Simulation summary

Crystal & Space group & Theory & Bulk modulus B$_{0}$ [GPa] \\
\hline
LaCo2AlC & Cmcm & r²SCAN & 93 \\
MgIr2Zn3Si2 & P3m1 & r²SCAN & 151 \\
EuIn & P4/mmm, no. 123 & r²SCAN & 37 \\
LaHfAs$_{2}$ & R$\bar{3}$m, no. 166 & r²SCAN & 98 \\
Y5TaN6 & C2/m & r²SCAN & 194 \\
KAuF$_{4}$ (potassium tetrafluoroaurate) & I4/mcm, no. 140 & r²SCAN & 28 \\
Ba$_{2}$WO$_{5}$ & Pnma, no. 62 & r²SCAN & 90 \\
TlNiCo3O8 & C2/m & r2SCAN+U & 104 \\
Fe$_{9}$Ga$_{7}$O$_{24}$ & P1, no. 1 & r2SCAN+U & 192 \\
BZBP & Pmn21 & r²SCAN & 81 \\
C$_{4}$H$_{14}$Br$_{4}$N$_{2}$Pd & P2$_{1}$/c, no. 14 & r2SCAN+rVV10 & 20 \\
La$_{3}$YBi$_{4}$ & Cmmm, no. 65 & r2SCAN+rVV10 & 54 \\
Ga$_{2}$SeO$_{6}$ & P4$_{2}$/mnm, no. 136 & r²SCAN & 216 \\
TiNb$_{5}$ & C2/m, no. 12 & r²SCAN & 163 \\
MgZr$_{3}$N & Cmcm, no. 63 & r²SCAN & 105 \\
NbVInC & P-3m1 & r²SCAN & 157 \\
BiSc$_{3}$Te$_{2}$ & Immm, no. 71 & r2SCAN+rVV10 & 68 \\
HfCoCu & Cmcm, no. 63 & r²SCAN & 176 \\
Ni5ZnS & P4/mmm & r²SCAN & 193 \\
Ca2NiNbO6 & P21/m & r2SCAN+U & 159 \\
Y12Ni5In & Immm & r²SCAN & 58 \\
CaTiSb$_{2}$ & R$\bar{3}$m, no. 166 & r2SCAN+rVV10 & 61 \\
Ti$_{2}$Co$_{2}$Ga & Immm, no. 71 & r²SCAN & 173 \\
Sr$_{2}$Ca$_{2}$Ni$_{3}$C$_{5}$ & C2/m, no. 12 & r²SCAN & 80 \\
AgAuAl & Cmcm, no. 63 & r²SCAN & 102 \\
SnNb$_{3}$S$_{6}$ & P6$_{3}$22, no. 182 & r²SCAN & 64 \\
Mg$_{5}$MnSe$_{6}$ & C2/m, no. 12 & r²SCAN & 67 \\
LaRhGeO & P4/nmm, no. 129 & r²SCAN & 94 \\
YSc$_{2}$O$_{4}$ & Cmcm, no. 63 & r²SCAN & 184 \\
Hf$_{2}$Nb$_{2}$Rh & I4/mmm, no. 139 & r²SCAN & 163 \\
AcH3F6 & R3m & r²SCAN & 54 \\
Ba5Nb4O15 & P-3m1 & r²SCAN & 122 \\